Simulation summary

Compound; Space group; Case; Method; Remark; Result
LaNiSn; P-62m; -; r²SCAN; -; cell volume per atom 22.1 Å³ per atom
triclinic C3Te8; P-1; at 1 GPa; rVV10; -; cell volume per atom 28.6 Å³ per atom
Mo2MnS2Se4; P3m1; -; MN15-L; not the ground state; "mean density of states in a window of roughly ±0.2 eV centred on E_F 0.158 states/eV per atom; spin polarization near E_F 91.19 %; maximum site-projected spin moment 3.952 μ_B"
tetragonal Sr-Pt-Au-In compound Sr2PtAuIn12; I4/mmm; -; r2SCAN+SOC; -; cell volume per atom 26.3 Å³ per atom
VW3Se7Te; P3m1; -; TASK; -; magnetic moment per atom 0.08 μ_B/atom
monoclinic ruthenium oxide RuO4; C2/c; at 1 GPa; HSE06+D3; -; cell volume per atom 15.1 Å³ per atom
orthorhombic silver palladium indium antimonide Ag3Pd3InSb; Imm2; +2.4% biaxial strain in the (010) plane; r²SCAN; -; calculated E_gap 0.00 eV
monoclinic W6Si3C2N; P2; +0.5% biaxial strain in the (001) plane; r²SCAN; -; longest C bond length in the first coordination shell 2.198 Å
β-Ga2Se3; Cc; -; PBEsol; -; electron effective mass 0.12 m_e
tetragonal uranium cobalt carbide U2CoC2; I4/mmm; -; MACE-MPA-0 (machine-learned potential); -; "G_VRH 25.28 GPa; Young's modulus (Voigt–Reuss–Hill average) 71.83 GPa; c11 243.5 GPa; c12 169.0 GPa; c13 91.25 GPa; c33 197.8 GPa"
cubic GeHf5N8; F-43m; -; PET-OMAD-S (machine-learned potential); -; "longitudinal wave velocity of the polycrystalline aggregate 5.857 km/s; polycrystalline transverse sound velocity 3.114 km/s; Debye temperature (elastic) 446.4 K"
tetragonal Zr-W-Zn compound Zr5WZn2; I4/mmm; -; rMS-RPBEl; -; mean density of states in a window of roughly ±0.2 eV centred on E_F 1.091 states/eV per atom
orthorhombic CaPb2Te2Se; Immm; -; PBEsol; -; formation energy from the elements -0.85 eV atom⁻¹
Li3PuO4; I4/mmm; -; r²SCAN; -; cell volume per atom 10.1 Å³ per atom
tetragonal Cs2N3Cl; P4/mbm; -; HSE06; -; calculated minimum vertical band gap 5.251 eV
trigonal strontium palladium iron fluoride SrPdFeF6; P-31c; -; r²SCAN; -; maximum site-projected spin moment 4.230 μ_B